Q: What does DFT (r2SCAN) give for Hf6RhBi2 (space group P-62m)?
A: The worst-axis resistivity scaling figure of merit ρ_0 × λ is 60.6 ×10⁻¹⁶ Ω m².

Q: What does DFT (r2SCAN) give for Ti4Co5Zn (space group P4/mmm, tetragonal)?
A: The principal EFG component V_zz at the Zn site is -2.07 ×10²¹ V/m², the EFG asymmetry parameter η at the Zn site is 0.00, the absolute value of the nuclear quadrupole coupling constant of zinc is 6.11 MHz and the max. NQR freq. (Zn) is 1.83 MHz.